Computed values

## InGaZnO$_{4}$ in a low-density amorphous state at 5.53 g/cm³, In atom (bonded to 6 O at 2.11 to 2.31 Å), quenched structure 3, no defects
HSE06 on r2SCAN geometries results
remark: such values missed their lab check, which had only other elements; a learned potential made the glass
¹¹⁵In C_Q: 138 MHz